Computed values

Calculations on HfSnSe2Te2 (#6) with DFT (LDA) (remark: doubtful: it includes the strain energy of another functional's geometry) yield an E_form of -0.6 eV atom⁻¹.
With DFT (r2SCAN), we obtain for B2SbP (#115) a mean atomic volume of 15 A^3/atom.